First-principles data

r2SCAN with half a core hole gives an O atom (neighbours Ga at 1.87 Å (which has 4 O), In at 2.18 Å (6 O), In at 2.28 Å (6 O), In at 2.31 Å (6 O)) in amorphous oxide with a metal composition of In:Ga:Zn = 3:2:1 (non-defective cell, melt-quench realization 5, spectrum broadened by 1 eV, photon energies calibrated using the experimental ZnO peak) (remark: not checked against measurements; a learned potential made the glass) a X-ray absorption cross-section σ at O K-edge peak 1 of 2 of 1.26 Mb and an oxygen K-edge photoabsorption cross section at peak 2 of 2 of 1.00 Mb.
hybrid DFT (HSE06) gives Ni on Si's site in 4H-SiC (P63mc) (4H polytype, hexagonal (h) Si site, charge -2, 2 unpaired electrons) (remark: from a small supercell, whose images affect the defect strongly) a nickel–carbon distance for the 3 closest carbon neighbors of 2.00 Å, a harmonic nickel–carbon stretch constant for the 3 closest carbon atoms of 7.9 eV/Å², a Ni–C distance (4th nearest C atom) of 2.02 Å and a Ni–C stretching force constant for the 4th nearest C atom of 6.3 eV/Å².
PBE0-D3(BJ)/SMD//B3LYP-D4 gives the reaction producing Ga(OH)<sub>2</sub>(NH<sub>2</sub>)(H<sub>2</sub>O) plus GaFCl<sub>2</sub>(H<sub>2</sub>O) from Ga(OH)<sub>2</sub>(NHGaCl<sub>2</sub>(H<sub>2</sub>O))(H<sub>2</sub>O) and HF in aqueous medium (in pure water, 1 M undissociated molecules, continuum solvation only) (remark: checked against only a few measurements; the continuum hydrates HF too weakly) a reaction Gibbs energy Δ<sub>r</sub>G at 25 °C of -27.5 kJ mol⁻¹.
hybrid DFT (HSE06) gives a complex of a Sc atom occupying an Al lattice site and H at an interstitial site (Sc<sub>Al</sub>–H<sub>i</sub>) in AlN (charge 0, spin 1/2, about Cs symmetry, nucleus: N with 4 Al at 1.89 to 1.93 Å and 1 H at 2.09 Å, 2.09 Å from the atom with the most spin, mean of 2 alike) (remark: this charge is never the stable one) a p-orbital spin population in the atom's PAW sphere of 0.048 electrons.
PW6B95-D3(BJ)//ωB97X-D3(BJ) predicts that gaseous Rh(NH2)Cl2 has a ΔE<sub>ST</sub> (singlet minus triplet) of 10.9 kJ mol⁻¹.
ωB97M-V//ωB97X-D3(BJ) gives the gas-phase dissociative ionization e⁻ + VCp(OH) → V(OH)⁺ + Cp + 2 e⁻ (remark: not checked against measurements; unsure, as CCSD(T) disagrees) an E<sub>th</sub> (thermochemical, 0 K) of 11.31 eV.
ωB97M-V//ωB97X-D3(BJ) gives gaseous Mg(OiPr)2 (name: diisopropoxomagnesium) an energy change of the cation on relaxation from the neutral geometry of -0.41 eV.
DD-PBE0 on HSE06 geometries predicts that Be on C's site next to a vacancy of C in C (Fd-3m) (charge -2, spin 1, about C3v symmetry, nucleus: C with 4 C at 1.54 Å, 2.46 Å from the atom with the most spin, mean of 6 alike) has an A<sub>iso</sub>(¹³C) of 12.0 MHz, an axial component b of the carbon-13 hyperfine tensor (A∥ = a + 2b) of 1.79 MHz and a spin density integrated over the atom's Voronoi cell of 0.026 electrons.
r2SCAN+rVV10 gives the band of the skeletal bend at C bonded to O and Ru (mixed with the skeletal bend at Ru bonded to C and 9 Ru; 2 modes per cell) at the reacting site after the step Ni(CO)4 → Ni(CO)3* + CO* on bare Ru(0001) (1.0 nm² cell) (remark: the product may have lower forms) a fraction of the band's vibrational character from the assigned motion of 73 %.
DFT (r2SCAN) predicts that an O atom (bonded to 1 Ga and 2 Zn; 3.84 Å from the defect) at interstitial H (charge +1; as a hydroxyl; nearest metals Zn at 2.3 Å, Zn at 2.4 Å, Zn at 2.5 Å, Ga at 2.8 Å and Zn at 2.8 Å) in amorphous oxide with a metal composition of In:Ga:Zn = 1:3:6 (remark: not checked against measurements; a learned potential made the glass; without the cell's charged background, about 0.2 eV higher per unit of positive charge; with the core hole its sign may differ) has an initial-state ΔBE(O 1s) vs. the O mean in the defect-free film of -0.49 eV and an O 1s binding energy shift in the initial-state approximation, relative to the same atom without the defect of 0.09 eV.
DFT (r2SCAN) predicts that a V_O–2H complex near the interface of SiO<sub>2</sub> on the polar GaN faces (0.7 Å deep in a-SiO<sub>2</sub> on Ga-face GaN (0001), interface 1) (remark: one site in one model; a metastable level in HSE06; the passivant doesn't stay bonded at the defect; the same calculation in HSE06 missed its lab check) has a +4/+3 trap level above the GaN valence band edge of 1.25 eV.
DFT-PBEsol predicts that a single W adatom on Cu(100) with Ti in a quarter of its top layer (remark: the added element's arrangement is assumed) has a d<sub>min</sub>(adatom–Cu) at the saddle point of the lowest-energy hopping path of 2.34 Å, a h<sub>TS</sub> of the easiest hop (zero at the clean surface's outermost atom) of 1.29 Å, a QTAIM (Bader) charge at the saddle point of the lowest-barrier hop of -0.37 e and an absolute Hirshfeld spin moment of the adatom at the saddle point of the easiest hop of 0.03 μ_B.
DFT (r2SCAN) gives AlAs (space group F-43m) doped with 6.8×10²⁰ cm⁻³ Ge occupying 3.12% of the As sublattice (without spin-orbit coupling, periodic arrangement of neutral dopant atoms, undoped bulk r2SCAN cell dimensions) (remark: not checked against measurements; the mass is rough, as the band is strongly mixed) a v<sub>doped</sub>/v<sub>undoped</sub> (band velocity at the Fermi surface, supercell folding corrected) of 1.
optB88-vdW//rev-vdW-DF2 gives Co(acac)3 adsorbed on Co/Si-terminated CoSi2(110) (acac: acetylacetonate) (remark: the same calculation in rev-vdW-DF2 missed its lab check) an adsorption energy ΔE<sub>ads</sub> (exothermic negative) of -2.01 eV and a formation energy w.r.t. Co(s) + CH<sub>4</sub>(g) + H<sub>2</sub>O(g) + H<sub>2</sub>(g) of 13.31 eV.
r2SCAN+rVV10 gives an As dangling bond (backed by one Al, one Ga and one In) near the interface of Al₂O₃ on As-terminated In₀.₅Ga₀.₅As(001) (1.1 Å into the In0.5Ga0.5As from interface 1, the upper As-terminated (001) face of In0.5Ga0.5As against Al2O3, total charge 0, reaction: among the atoms of As• + NH3, a step that breaks As-As and N-H and forms As-H and As-N) (remark: one path at one site in one model; not checked against measurements) an E<sub>IS</sub> relative to neutral DB + NH<sub>3</sub>(g) of -0.72 eV and a relative energy of the final state (zero: separated neutral dangling bond and NH<sub>3</sub> gas molecule) of -0.02 eV.
rev-vdW-DF2 gives an ordered monolayer of the carboxylic acid C9H18O2 (R-COOH → RCOO* + ½ H2, R = octyl) on bare Pt(111) (4.28 molecules per nm², 2 per cell) (remark: this kind of calculation missed its lab check; such tilts were far too large) an average tilt of the tails away from the perpendicular to the surface of 38.5 degrees.